Calculated properties

- tetragonal La2 Sb1 (101) surface (space group P4/nmm, no. 129), film thickness 16.4 Å: r2SCAN+SOC (remark: doubtful: it includes the strain energy of another functional's geometry) γ_surf 1.0 J/m²
- orthorhombic Mo1 Nb2 Ta3 (space group Cmmm, no. 65): v2-sregTM near-Fermi-level density of states (DOS, window half-width ≈ 0.4 eV) 1.174 states/eV per atom
- rhombohedral Cd5 Te7 Zn2 (space group R3m, no. 160), neutral Te self-interstitial, 42-atom supercell, referenced to the pure elements: r2SCAN defect formation enthalpy ΔHf 1.5 eV
- orthorhombic Ni1 Si1 W1 (001) surface (space group Pnma, no. 62), film thickness 10.4 Å: BEEF-vdW work function Φ 4.7 eV
- trigonal Al1 As3 Ga5 N3 (10-10) surface (space group P31m, no. 157), film thickness 10.7 Å: HISS (remark: doubtful: this k-mesh is coarse for a metal) E_vac − E_VBM 5.0 eV
- tetragonal Au1 Pd12 Sn3 (space group P4/mmm, no. 123), Pt substitutional on Pd (site 2 of 5), 1 in every 24 substituted: PBEsol near-Fermi-level density of states (DOS, window half-width ≈ 0.4 eV) 0.727 states/eV per atom
- orthorhombic As1 Ca4 N1 Te1 (space group Cmcm, no. 63), S substitutional on As, 1 in every 4 substituted: BEEF-vdW (remark: doubtful: it includes the strain energy of another functional's geometry) ΔE_sub -0.5 eV
- ScGe3 (space group Cmcm), (001) surface, 5.7 Å film: PBEsol work function Φ 4.2 eV